Ta_Si at the Σ11 (113)[1-10] symmetric tilt grain boundary in CaF2-type NiSi2, most energetically favourable site, 1 impurity atom per 0.72 nm² by DFT-r2SCAN => shortest Ta-Si distance from the solute 2.47 Å, shortest Ta-Ni distance from the solute 2.52 Å, Bader charge of the Ta solute 1.31 e, Voronoi volume of the Ta solute 15.3 Å³